Calculated properties

Q: What does r²SCAN give for the point defect Ga_B in trigonal YPt6B2 in P-31m (1 in 6)?
A: The substitution energy is 1.49 eV.

Task: estimate the LDA result for the point defect N_C in antiperovskite Y3AlC (1 in 8) (remark: doubtful: it includes the strain energy of another functional's geometry).
Answer: substitution energy -3.60 eV

Q: What does PET-OMat-S+D3(BJ) (machine-learned potential) give for Sb substituting for S (next to 4 Cd) in Cd3HgS4 in P-4m2 (1 in 16)?
A: The substitution energy is 2.67 eV.

Q: What does r²SCAN give for the point defect Zr_Nb (site 3 of 5) in monoclinic ordered NbAs0.5P0.5 in C2 (1 in 16) (remark: doubtful)?
A: The substitution energy is -0.34 eV.

Q: What does r²SCAN+D3(BJ)-ATM give for the point defect O_P in monoclinic In5P2AsSb2 in Cm (1 in 6)?
A: The substitution energy is -0.67 eV.

Task: estimate the r²SCAN result for the point defect Au_Rh (11-fold site) in tetragonal NbRh5Si in P4/mmm (1 in 20).
Answer: substitution energy 0.56 eV

Q: What does SevenNet-l3i5 (machine-learned potential) give for the point defect P_Se in tetragonal AgIn5S4Se4 in P-42m (1 in 8)?
A: The substitution energy is 1.51 eV.

Q: What does PBEsol give for Nb substituting for Sc (next to 10 Al and 3 Cu) in Sc2PdCuAl4 in Amm2 (1 in 8)?
A: The substitution energy is 1.28 eV.

Q: What does rVV10 give for the point defect P_Se in trigonal TiPt2S5Se in P3m1 (1 in 4)?
A: The substitution energy is 1.39 eV.

Q: What does PET-OMAD-S (machine-learned potential) give for the point defect As_N (3-fold site) in h-W2N3 (1 in 24) (remark: doubtful: it includes the strain energy of another functional's geometry)?
A: The substitution energy is -0.24 eV.

Q: What does PBEsol give for the point defect Au_Pd (next to 3 Ge and 9 Pd) in trigonal Pd25Ge9 in P-3 (1 in 25)?
A: The substitution energy is 0.58 eV.

Task: estimate the r²SCAN result for the point defect Li_Ni in rhombohedral MoNiAl10 in R-3 (1 in 4).
Answer: substitution energy 0.31 eV

Q: What does PET-OMat-S (machine-learned potential) give for the point defect Lu_U in tetragonal UFeC2 in P4/nmm (1 in 8)?
A: The substitution energy is -0.39 eV.

Task: estimate the r²SCAN result for the point defect In_Si in wurtz-stannite MgCu2SiSe4 (1 in 4).
Answer: substitution energy 0.01 eV

Task: estimate the BLYP result for the point defect Cu_Ga in tetragonal LaRh2GaGe in I4mm (1 in 5) (remark: doubtful: it includes the strain energy of another functional's geometry).
Answer: substitution energy 0.98 eV

Task: estimate the PBEsol result for the point defect Hf_W (next to 11 Pd and 1 W) in orthorhombic W3Pd13 in Amm2 (1 in 6).
Answer: substitution energy -2.63 eV

Task: estimate the vdW-DF-cx result for the point defect Se_Sb in a sheet of GeSbTe3 (1 in 8) (remark: doubtful: it includes the strain energy of another functional's geometry).
Answer: substitution energy 0.68 eV

Q: What does PBEsol give for La substituting for Ti in rock-salt TiN in Fm-3m (1 in 27)?
A: The substitution energy is 4.68 eV.

Task: estimate the PBEsol result for Al substituting for Zn in Ti5ZnGa2 in C2/m (1 in 4).
Answer: substitution energy -0.62 eV

Task: estimate the r²SCAN result for the point defect Hf_Zr (14-fold site) in orthorhombic Zr5Si3 in Fmmm (1 in 20).
Answer: substitution energy 0.15 eV

Q: What does r²SCAN give for the point defect Rh_Si in trigonal TaSi2 in P3112 (1 in 18)?
A: The substitution energy is 0.87 eV.

Q: What does LDA give for the point defect Pb_Ga in hexagonal Mg2RhGa in P63/mmc (1 in 8) (remark: doubtful: it includes the strain energy of another functional's geometry)?
A: The substitution energy is 1.05 eV.

Task: estimate the r²SCAN+rVV10 result for Na substituting for Li in CsLiHgTe2 in I-4m2 (1 in 5).
Answer: substitution energy 0.22 eV

Task: estimate the LDA result for the point defect Pb_In in trigonal InAl5P3Sb3 in P3m1 (1 in 4) (remark: doubtful: it includes the strain energy of another functional's geometry).
Answer: substitution energy 0.71 eV